DFT results

Within r²SCAN ΔSCF on r²SCAN+rVV10 geometries, a surface O atom (bonded to Si, and to Hf of the adsorbate; 0.4 Å below the adsorbate-free surface's top heavy atom) beside the adsorbed product of the step O-H* + Hf(NEtMe)4 → O-Hf(NEtMe)3* + HNEtMe on am-SiO2 with a surface OH concentration of 4.1 per nm² (at a coverage of 0.69/nm²) (remark: its lab check passed, but had no case like this; one small patch, and a learned potential made the glass; the surface is metastable, as it has a lower form; the product may have lower forms) is found to have a binding energy E_b of the oxygen 1s level with respect to the vacuum level of the surface without adsorbates (calibrated to one measured line) of 536.74 eV, an O 1s core-level shift with respect to the substrate line of -1.46 eV, an initial-state contribution to the substrate-referenced oxygen 1s binding-energy shift of -0.83 eV and a relaxation contribution to the O 1s chemical shift with respect to the substrate peak of -0.63 eV.